DFT results

| compound | system | method | remark | initial-state Ga 1s binding-energy shift (relative to its element's mean in the defect-free film) [eV] | initial-state Ga 1s binding-energy shift (relative to the same atom without the defect) [eV] |
|---|---|---|---|---|---|
| amorphous Ga-Zn oxide (Ga:Zn = 5:1) | Ga atom (bonded to 5 O; 3.87 Å from the defect) at an O vacancy (charge +2; the missing O was bonded to 3 Ga; nearest metals Ga at 1.6 Å, Ga at 2.2 Å, Ga at 2.6 Å, Ga at 3.3 Å and Ga at 3.4 Å) | r2SCAN | not checked against measurements; a learned potential made the glass; includes a lasting rearrangement of the glass; without the cell's charged background, about 0.2 eV higher per unit of positive charge; with the core hole its sign may differ | -0.09 | 0.12 |